WO3 (P6/m); PBEsol; formation energy per atom: -2.20 eV/atom [experiment: WO3 (P21/c): formation enthalpy = -200 kcal/mol]
Sr7H12Br2 (P-6); r²SCAN; formation energy per atom: -0.94 eV/atom
Nb2Au2Hg7Pb5S4 (Pm); r²SCAN; formation energy per atom: -0.34 eV/atom
Rh4Pd2Pt (R-3m); r²SCAN; formation energy per atom: 0.00 eV/atom
Y2GeTe4 (R-3m); r²SCAN+rVV10; formation energy per atom: -1.13 eV/atom
α-PdBi2 (C2/m); r²SCAN; formation energy per atom: -0.20 eV/atom
Ni2PtIn2Ga4 (P-3m1); r²SCAN; formation energy per atom: -0.39 eV/atom
Mn2AuTe6 (Pbca); r²SCAN; formation energy per atom: -0.25 eV/atom
Rb2NaNbF6 (I4/mmm); r²SCAN; formation energy per atom: -3.08 eV/atom
CaCuGa (Pnma); r²SCAN; formation energy per atom: -0.38 eV/atom
GdYBi22Cu8O48 (P1); r²SCAN+U; formation energy per atom: -1.32 eV/atom
LiScTi2N4 (C2/m); HSE06; formation energy per atom: -1.64 eV/atom
Rb2TeO4 (C2/m); r²SCAN; formation energy per atom: -1.51 eV/atom
Zn2Ga2S5 (P1); r²SCAN; formation energy per atom: -0.88 eV/atom
Pb6Sc7Hf8N12 (C2/m); r²SCAN; formation energy per atom: -1.52 eV/atom
Ac3MgIr (R3m); r²SCAN+rVV10; formation energy per atom: -0.37 eV/atom